Calculated properties

Task: estimate the r2SCAN ΔSCF on r2SCAN+rVV10 geometries result for a surface Al atom (bonded to H and 3 N; 0.1 Å below the adsorbate-free surface's top heavy atom) beside intact adsorbed SiH2I2 on clean AlN(10-10) (surface coverage 1.08 nm⁻²) (remark: its lab check passed, but had no case like this; at best metastable, as a reacted form is lower).
Answer: core-level Al 2p3/2 binding-energy shift (relative to the substrate's own line) 1.02 eV, initial-state part of the Al 2p3/2 shift (relative to the substrate's own line) 1.01 eV and final-state (screening) part of the Al 2p3/2 shift (relative to the substrate's own line) 0.01 eV